compound & space group & functional & max-to-min anisotropy ratio of the phonon thermal conductivity at 300 K from r²SCAN BTE calculations & smallest principal value of the lattice thermal conductivity tensor at 300 K from the Boltzmann transport equation with r²SCAN [W/mK] & average phonon broadening relative to mode frequency at 300 K from the BTE with the r2SCAN functional [%] & lattice thermal conductivity (κ$_{xx}$ + κ$_{yy}$ + κ$_{zz}$)/3 at 300 K in r2SCAN [W/mK] \\
\hline
orthorhombic Sn$_7$GeO$_{16}$ & Immm & Boltzmann equation in r²SCAN & 1.19 & 24.39 & 0.86 & 26.2 \\